r2SCAN+rVV10 predicts that a surface N atom (bonded to H and 2 Si; 0.3 Å below the adsorbate-free surface's top heavy atom) beside reacted EtOH (split into C2H5O (on Si) and H (on N)) on bare (0001) β-Si₃N₄ (surface coverage 0.67 nm⁻²) (remark: the surface is metastable, as it has a lower form; other products may be lower) has a d_N-H of 1.01 Å and a d_N-Si of 1.71 Å.

r2SCAN+rVV10 predicts that an N atom (in C11H24HfN3; bonded to H, 2 C and Hf; donating an H bond to O) of reacted HfCp(NMe2)3 (turned into C11H24HfN3 (with H from the slab, on O)) on amorphous SiO₂ with 4.1 OH groups/nm² (surface coverage 0.69 nm⁻²) (remark: one small patch, and a learned potential made the glass; the surface is metastable, as it has a lower form; other products may be lower) has a d_N-H of 1.02 Å, a N-C bond length (min) of 1.47 Å, a length of the longest nitrogen–carbon bond of 1.48 Å, a d_N-Hf of 2.51 Å, a H···acceptor distance of the hydrogen bond donated to O of 2.20 Å and a height above the topmost non-hydrogen atom of the adsorbate-free surface of -0.6 Å.